- Ir₂ZnAl (P4/mmm), neutral Ir vacancy, 32-atom supercell, referenced to the pure elements: DFT-HSE06 (remark: doubtful: it includes the strain energy of another functional's geometry) ΔEf 2.21 eV